Simulation summary

At the rev-vdW-DF2 level, a single Rh atom adsorbed on clean GaAs(110) (remark: the same calculation in r2SCAN+rVV10 missed its lab check on barriers; it lies within the top layers, so is no ordinary adatom; the saddle lies beneath the surface) shows a surface migration energy by the hopping mechanism, second easiest direction of 1.066 eV.
According to RPBE, an isolated Mn adatom on the clean (010) surface of NiSi (space group Pnma, shortest axis b) (remark: the same calculation in r2SCAN+rVV10 missed its lab check on barriers; probably depends on the cell's size; the thin slab distorts; the surface is metastable, as it has a lower form) has a surface migration energy by the hopping mechanism, second easiest direction of 1.330 eV.
At the r²SCAN+rVV10 level, a single P atom adsorbed on clean InAs(110) (remark: this method missed its lab check on barriers; a lower route may have been missed; the adatom is metastable, as it's lower once it enters or rearranges the surface; it may sink or react before it hops) shows a surface migration energy by the hopping mechanism, second easiest direction of 1.191 eV.